At the r2SCAN level, a 2D sheet of TaSnSe4 shows a N(E) within ~0.4 eV of E_F of 0.325 states/eV per atom.

According to r²SCAN+rVV10, the neutral point defect V_S (site 1 of 3) in monoclinic Ta2PdS6 (C2/m) (supercell size: 27 atoms) has a N(E) within ~0.4 eV of E_F of 0.241 states/eV per atom.

At the r2SCAN level, monoclinic Pd3Pt3SiGe2 (Pm) shows a N(E) within ~0.4 eV of E_F of 0.205 states/eV per atom and an alloy formation enthalpy from the P1 parent compounds PdPtGe and PdPtSi of 2.123 meV per atom.

At the AM05 level, the point defect P_Si (next to 4 Sn) in rhombohedral ordered Si0.5Sn0.5 (R3m) (with 25% phosphorus) shows a N(E) within ~0.4 eV of E_F of 0.199 states/eV per atom.